Simulation summary

crystal, system, functional, shortest nonbonded distance from adsorbate N to surface Al [Å], largest change in N-H bond length on adsorption [Å]
"NH3 on fluorinated α-Al2O3(0001), bridging F density 15.3 × 10¹⁴ cm⁻²", "coverage 0.73 per nm², intact", r2SCAN+rVV10, 3.16, 0.000